formula & space group & system & theory & remark & result \\
\hline
P1 S3 Ti1 & R-3 & sheet, 1 layer thick & r²SCAN & doubtful & total DOS at the Fermi energy 0.250 states/eV per atom; spin polarisation near the Fermi level -87.42 %; maximum local spin moment 0.761 μ_B \\
Se4 Sn1 Ta1 & P2/m & - & r2SCAN+rVV10 & - & total DOS at the Fermi energy 0.467 states/eV per atom \\